{"formula": "triclinic Na₃Cu₃P₂Se₄S₄", "sg": "P1, #1", "xc": "HSEsol", "remark": "doubtful: it includes the strain energy of another functional's geometry", "ΔH_mix relative to Na₃Cu₃P₂S₈ (P1) and Na₃Cu₃P₂Se₈ (P1) [meV/atom]": 2.447}